Calculated properties

Crystal  Symmetry  Theory  Remark  ΔH$_{f}$ [eV/atom]
MoNbSe$_{6}$Sn  P3m1  rev-vdW-DF2  -  -0.5
ordered FeS$_{0.5}$Se$_{0.5}$  P2$_{1}$/m  GGA-PBEsol  doubtful: it includes the strain energy of another functional's geometry  -0.2
N$_{6}$Nb$_{5}$Ta  Imm2  GGA-PBEsol  -  -1.4
N$_{6}$TiW$_{5}$  C2/m  PET-OMat-S (machine-learned potential)  -  -0.3
In$_{2}$MnSnTe$_{4}$  I-42m  MACE-MPA-0 (machine-learned potential)  -  -0.2
InSbSeTe$_{2}$  Imm2  PET-MAD-S 1.6 (machine-learned potential)  -  -0.2
AlB$_{2}$Cu$_{2}$  Cmmm  WC  doubtful: it includes the strain energy of another functional's geometry  0.2
O$_{8}$ReY$_{3}$  Cmcm  GGA-PBE  -  -2.8
C$_{2}$Co$_{3}$Ni  Pm  RPBE  -  0.1
As$_{2}$CaPd$_{2}$  I4/mmm  SevenNet-0 (machine-learned potential)  -  -0.7
N$_{3}$NbTa$_{2}$  P-6m2  GGA-PBEsol  -  -1.2
CMoNZr  R3m  PW91  doubtful: it includes the strain energy of another functional's geometry  -0.9
Ta4ZrN5  P-6m2  r²SCAN  -  -1.4
CaI$_{6}$Pb$_{2}$  P3m1  PBEsol+D3  -  -1.5
α-lead tin fluoride  P4/nmm  r²SCAN  doubtful: it includes the strain energy of another functional's geometry  -2.5
ordered Al$_{0.75}$Ga$_{0.25}$H$_{3}$  R-3m  r²SCAN  -  0.0